DFT results

According to RPBE on r2SCAN geometries, substitutional Ru on the Ti site in amorphous Ru50Ti50 (site-averaged) (remark: not checked against measurements; a learned potential made the glass; only 1 site gave a value; sites were chosen for an easy hop of the host's atom) has a binding energy to a neighbouring Ti vacancy (positive if they attract) of 0.04 eV and a barrier to hop into a neighbouring Ti vacancy of 1.22 eV.
According to RPBE on r2SCAN geometries, substitutional Ag on the Ti site in amorphous Ti38B25N37 (site-averaged) (remark: not checked against measurements; a learned potential made the glass; only 2 sites gave a value; sites were chosen for an easy hop of the host's atom) has a binding energy to a neighbouring Ti vacancy (positive if they attract) of 0.38 eV.